DFT results

[HSE] wurtzite beryllium oxide, vacancy-H pair (V_Be–H_i), most stable geometry for each charge state (remark: not checked against measurements): change in charged-state formation energy at EF = VBM, q = +1, hydrostatic ΔV/V = -1.5% = 72 meV, change in charged-state formation energy at EF = VBM, q = +1, hydrostatic ΔV/V = +1.5% = -79 meV, ΔE_form (-2% biaxial strain, (001) plane, q = +1, EF at VBM) = 122 meV, ΔE_form (+2% biaxial strain, (001) plane, q = +1, EF at VBM) = -87 meV, formation energy at -1% strain under [100] uniaxial stress relative to the unstrained crystal, charge state +1, energetically most favourable orientation, Fermi level at the valence band maximum = 7 meV, formation energy at +1% strain under [100] uniaxial stress relative to the unstrained crystal, charge state +1, energetically most favourable orientation, Fermi level at the valence band maximum = -23 meV
[ωB97M-V//ωB97X-D3(BJ)] reaction CF3CO⁺(g) → CF3(g) + CO⁺(g), parent molecule: trifluoroacetyl radical (remark: not checked against measurements): fragmentation energy at 0 K = 5.94 eV
[ωB97M-V//ωB97X-D3(BJ)] gaseous ZrO(OH)2, name: dihydroxooxozirconium: change in cation energy upon geometry optimization from the neutral structure = -1.16 eV, E(anion, optimized) − E(anion, neutral geometry) = -0.15 eV
[r²SCAN+rVV10//rev-vdW-DF2] CH3O* → CH3* + O* on Mo(110) (remark: not checked against measurements): reaction energy with each species adsorbed separately = -1.65 eV
[TASK] missing O atom near the interface of amorphous HfO2 with amorphous InGaZn4O7, a-InGaZn4O7 side, 6.7 Å from interface 1, local coordination 2 Ga + 1 Zn (remark: one site in one model; the glass itself may hold the carrier; not converged with the cell's size; a lower structure may be missing; the same calculation in HSE06 missed its lab check): ε(+2/0) − E_VBM, a-InGaZn4O7 = 2.24 eV
[HSE06 ΔSCF on r²SCAN geometries] beta-silicon nitride, antisite N on the Si sublattice (N_Si), charge -1, atom: N with 2 Si at 1.62 to 1.63 Å, 1.8 Å from the defect (remark: such values missed their lab check): N 1s BE shift referenced to the same crystallographic site in the pristine host = -3.07 eV, N 1s XPS chemical shift vs. the mean of all nitrogen sites in the defect-free crystal = -3.37 eV
[r²SCAN+rVV10] α-cristobalite SiO2(101) at a surface fluorine coverage of 4.9 nm⁻², Hf atom (bonded to 4 Cl, and to F of the surface) of intact adsorbed HfCl4, θ = 0.61 nm⁻²: shortest Hf–Cl bond = 2.29 Å, d_max(Hf–Cl) = 2.33 Å, Hf(adsorbate)-F(surface) bond distance = 2.56 Å, z coordinate relative to the highest non-hydrogen atom of the slab without adsorbate = 2.2 Å
[r²SCAN+rVV10] Al dopant on the Zr site at the 180° (100) domain wall in orthorhombic Pca2_1 ZrO2, with the tetragonal pattern reversed and the polar layers in register, charge -1, defect at (0, 0, 0) of the non-polar parent's cell, one defect per 51 Å² of wall (remark: not checked against measurements; uncorrected for its images' field, which can attract the wall): absolute value of the defect energy difference between the two domains = 0.005 eV
[r²SCAN] amorphous InGaZnO4, O atom (neighbours Zn at 2.00 Å (which has 4 O), In at 2.10 Å (5 O), Ga at 2.16 Å (5 O), In at 2.19 Å (5 O); 2.13 Å from the defect) at an O vacancy holding one H (charge +1; as H on metal; the missing O was bonded to 1 In, 2 Ga and 1 Zn; nearest metals Ga at 1.8 Å, Zn at 2.1 Å, In at 2.3 Å, Ga at 2.3 Å and Ga at 3.4 Å) (remark: such values missed their lab check; a learned potential made the glass): ¹⁷O quadrupole coupling constant (C_Q) = -2.10 MHz, EFG asymmetry parameter η = 0.78
[r²SCAN] MgAl2O4 spinel (Fd-3m), Fe on Al's site: number of unpaired electrons per defect of charge +2 = 3, number of unpaired electrons per defect of charge +1 = 2, number of unpaired electrons per defect of charge 0 = 5, number of unpaired electrons per defect of charge -1 = 4, Fe site-projected magnetic moment inside the PAW augmentation sphere, defect charge +2 = 2.62 Bohr magnetons, Fe site-projected magnetic moment inside the PAW augmentation sphere, defect charge +1 = 1.92 Bohr magnetons
[ωB97X-D3(BJ)] gaseous PdMe2⁺, doublet, cation of: dimethylpalladium: energy of zero-point vibrations = 1.939 eV
[RPBE on rescaled r²SCAN geometries] Cu (Fm-3m), free-standing 0.61 nm diameter [100] nanowire, 9 atoms per repeat (remark: not checked against measurements): E − E_bulk per atom at 0 K = 0.712 eV atom⁻¹, excess energy per unit nominal surface area at 0 K = 1.43 J/m^2
[transition-state theory on optB88-vdW//r²SCAN+rVV10 (no better than guessing on published processes)] pristine Ru(0001) compared to a-HfO2 with a surface OH density of 6.7 per nm², initial uptake of HfCl4 after the inhibitor (dimethylamino)trimethylsilane (100 Pa; a layer with a one-molecule gap in each cell wherever it stays), 10 Pa precursor partial pressure (remark: r2SCAN+rVV10 missed its lab check on sticking probabilities; first steps on ideal surfaces, not a film's selectivity; one patch of a glass that a learned potential made; this approach missed its lab check on selectivity; uptake on HfO2 may be too high; uptake on Ru(0001) may be too high): log10 of the uptake rate ratio of Ru(0001) to HfO2 at 150 °C = 0.0, log10 of the uptake rate ratio of Ru(0001) to HfO2 at 250 °C = 0.0
[r²SCAN+rVV10] FE Hf0.5Zr0.5O2(001) (Pca2_1) between (001)-oriented tungsten plates with no voltage across them, 8 cation planes thick, ordered alloy, bcc W strained to fit the film, abrupt single-domain model, polarization counted from cubic fluorite, planes counted from the interface that the polarization points away from (remark: not checked against measurements; the electrode is strained by up to 5.2%): LDOS at EF (cation plane 1) = 0.13 per eV per cation, LDOS at EF (cation plane 2) = 0.0073 per eV per cation, LDOS at EF (cation plane 3) = 0.00050 per eV per cation, LDOS at EF (cation plane 4) = 4.7e-05 per eV per cation, LDOS at EF (cation plane 5) = 5.1e-05 per eV per cation, LDOS at EF (cation plane 6) = 0.00076 per eV per cation
[r²SCAN-D4//ωB97X-D3(BJ)] gas-phase dissociation HfPhCl3 → HfCl3 + Ph (remark: not checked against measurements): ΔE_diss(0 K) = 3.63 eV
[r²SCAN with semicore states] a-InGaO (In:Ga = 1:1), O atom (bonded to 3 Ga at 1.88 to 2.08 Å), quenched structure 1, no defects (remark: such values missed their lab check; a learned potential made the glass): ¹⁷O quadrupole coupling constant (C_Q) = 6.29 MHz
[PBE0-D3(BJ)//ωB97X-D3(BJ)] gaseous ZrFCl, name: chlorofluorozirconium (remark: not checked against measurements; a ground state's spin is unsure): adiabatic electron affinity = 1.09 eV, negative-ion vertical detachment energy = 1.22 eV
[GGA-PBEsol] Sc2RuSi2 (C2/m), relaxed using the r2SCAN functional, b the shortest axis and a the longest: ⟨vF⟩ = 2.38 ×10⁵ m/s
[ωB97M-V//ωB97X-D3(BJ)] splitting of a free HfF2Cl2 molecule into neutral HfFCl2 and F fragments (remark: not checked against measurements): ΔE_diss(0 K) = 6.88 eV
[r²SCAN+rVV10] otherwise Cl-passivated Si(001)-2×1 surface, reaction SiCl2(g) → SiCl2* (addition to dangling bonds; the Si atom bridges the two sites) at the two atoms of one dimer (bare Si and bare Si), surface cell area 2.36 nm² (remark: the saddle may be that of another motion): zero-point vibrational energy (ZPVE) correction to the barrier height, measured from the adsorbed state = -0.02 eV, difference in zero-point energy between the transition state and the separated reactants = 0.05 eV
[r²SCAN+rVV10] P21/c phase of Hf0.5Zr0.5O2, in-plane lattice fixed to the polar phase's (011) plane at +3% biaxial strain, most stable orientation of this phase, one Hf16Zr16O64 special quasirandom structure (remark: not checked against measurements): computed bandgap energy = 4.45 eV
[B2GP-PLYP-D3(BJ)//ωB97X-D3(BJ)] the gas-phase dissociative ionization e⁻ + (SiH3)2O → SiH2(OSiH3) + H⁺ + 2 e⁻ (remark: not checked against measurements): thermodynamic threshold energy at 0 K = 17.44 eV
[harmonic transition-state theory on optB88-vdW//rev-vdW-DF2] CNH* dissociation into NH* and C* on Rh(111) with 4.0 preadsorbed C atoms per nm², 1.01 nm² surface supercell (remark: the same calculation in rev-vdW-DF2 missed its lab check on clean surfaces' barriers; the layer rearranges into a higher form than its reference, and a lower one may exist; the barrier may be too high, as the path starts above the reactants' lowest state): common logarithm of the rate constant of the back reaction in s⁻¹ per site, at 300 °C and unit coverages = -0.8
[r²SCAN+rVV10] hexafluorobutadiene adsorbed on a free sheet of graphene, undissociated, 0.77 molecules/nm² (remark: not checked against measurements): adsorption energy E_ads (negative = exothermic) = -0.49 eV